According to r2SCAN+U, Zn2Cr2O7 (zinc chromium oxide) (#15) has an elastic constant (C11) of 41.4 GPa, an elastic constant (C12) of 39.4 GPa, an elastic constant (C13) of 44.7 GPa, an elastic constant (C22) of 155 GPa, an elastic constant (C23) of 79.4 GPa and an elastic constant (C33) of 150 GPa.

At the r2SCAN+rVV10 level, intermetallic Ba2Hg (#139) shows an elastic constant (C11) of 37.0 GPa, an elastic constant (C12) of 11.9 GPa, an elastic constant (C13) of 9.9 GPa, an elastic constant (C33) of 25.2 GPa, an elastic constant (C44) of 7.1 GPa and an elastic constant (C66) of 12.3 GPa.

At the DFT (r2SCAN) level, intermetallic ScCuGa (#12) shows an elastic constant (C11) of 170 GPa, an elastic constant (C12) of 63.0 GPa, an elastic constant (C13) of 63.1 GPa, an elastic constant (C22) of 207 GPa, an elastic constant (C23) of 68.4 GPa and an elastic constant (C33) of 177 GPa.

At the DFT (r2SCAN) level, intermetallic Sr2ZnAl2 (#12) shows an elastic constant (C11) of 59.9 GPa, an elastic constant (C12) of 25.6 GPa, an elastic constant (C13) of 17.3 GPa, an elastic constant (C22) of 66.5 GPa, an elastic constant (C23) of 20.5 GPa and an elastic constant (C33) of 74.9 GPa.